- a-GaZnO (Ga:Zn = 2:1), Ga atom (bonded to 4 O; 3.15 Å from the defect) at an O vacancy holding one H (charge +1; as H on metal; the missing O was bonded to 2 Ga and 1 Zn; nearest metals Ga at 1.7 Å, Zn at 3.0 Å, Ga at 3.0 Å, Ga at 3.2 Å and Ga at 3.5 Å): r²SCAN (remark: not checked against measurements; a learned potential made the glass; includes a lasting rearrangement of the glass; without the cell's charged background, about 0.2 eV higher per unit of positive charge; with the core hole its sign may differ) initial-state Ga 1s binding-energy shift (relative to its element's mean in the defect-free film) 0.10 eV, initial-state Ga 1s binding-energy shift (relative to the same atom without the defect) 0.47 eV
- amorphous Ga-Zn oxide (Ga:Zn = 5:1), Ga atom (neighbours O at 1.85, 1.86 and 1.88 Å; H at 1.55 Å; nearest metal Ga at 2.75 Å; 1.55 Å from the defect) at interstitial H (charge -1; as H on metal; nearest metals Ga at 1.5 Å, Ga at 2.5 Å, Ga at 2.8 Å, Ga at 2.9 Å and Ga at 2.9 Å): r²SCAN (remark: not checked against measurements; a learned potential made the glass; usually not the lowest form at this charge; includes a lasting rearrangement of the glass; without the cell's charged background, about 0.2 eV higher per unit of positive charge; with the core hole its sign may differ) initial-state Ga 1s binding-energy shift (relative to its element's mean in the defect-free film) -0.20 eV, initial-state Ga 1s binding-energy shift (relative to the same atom without the defect) -0.19 eV
- a-InGaO (In:Ga = 1:5), Ga atom (bonded to 4 O; 3.25 Å from the defect) at an O vacancy holding two H (charge 0; as two H on metals; the missing O was bonded to 3 Ga; nearest metals Ga at 1.9 Å, Ga at 1.9 Å, Ga at 2.1 Å, Ga at 3.1 Å and Ga at 3.6 Å): r²SCAN (remark: not checked against measurements; a learned potential made the glass; with the core hole its sign may differ) initial-state Ga 1s binding-energy shift (relative to its element's mean in the defect-free film) -0.21 eV, initial-state Ga 1s binding-energy shift (relative to the same atom without the defect) 0.04 eV
- a-GaZnO (Ga:Zn = 1:1), Ga atom (bonded to 5 O; 2.83 Å from the defect) at an O vacancy with one H 4.0 Å away (charge -1; as H on metal; the missing O was bonded to 2 Ga and 2 Zn; the metals nearest to the vacant site are Ga at 1.3 Å, Zn at 1.8 Å, Zn at 2.1 Å, Zn at 3.2 Å and Zn at 3.4 Å): r²SCAN (remark: not checked against measurements; a learned potential made the glass; metals trap two of the electrons; without the cell's charged background, about 0.2 eV higher per unit of positive charge; with the core hole its sign may differ) initial-state Ga 1s binding-energy shift (relative to its element's mean in the defect-free film) 0.30 eV, initial-state Ga 1s binding-energy shift (relative to the same atom without the defect) 0.16 eV
- a-InGaO (In:Ga = 1:2), Ga atom (bonded to 5 O; 3.36 Å from the defect) at an O vacancy holding one H (charge +1; as H on metal; the missing O was bonded to 1 In and 3 Ga; nearest metals Ga at 1.9 Å, Ga at 1.9 Å, Ga at 2.2 Å, In at 2.3 Å and Ga at 3.4 Å): r²SCAN (remark: not checked against measurements; a learned potential made the glass; without the cell's charged background, about 0.2 eV higher per unit of positive charge; with the core hole its sign may differ) initial-state Ga 1s binding-energy shift (relative to its element's mean in the defect-free film) -0.53 eV, initial-state Ga 1s binding-energy shift (relative to the same atom without the defect) 0.07 eV
- amorphous InGaZnO_x (In/Ga/Zn molar ratio 1/2/1), Ga atom (neighbours O at 1.85, 1.86 and 1.87 Å; H at 1.56 Å; nearest metal In at 3.12 Å; 1.56 Å from the defect) at interstitial H (charge -1; as H on metal; nearest metals Ga at 1.6 Å, Zn at 2.6 Å, Ga at 2.8 Å, Zn at 2.9 Å and In at 3.0 Å): r²SCAN (remark: not checked against measurements; a learned potential made the glass; usually not the lowest form at this charge; includes a lasting rearrangement of the glass; without the cell's charged background, about 0.2 eV higher per unit of positive charge; with the core hole its sign may differ) initial-state Ga 1s binding-energy shift (relative to its element's mean in the defect-free film) -0.46 eV, initial-state Ga 1s binding-energy shift (relative to the same atom without the defect) -0.34 eV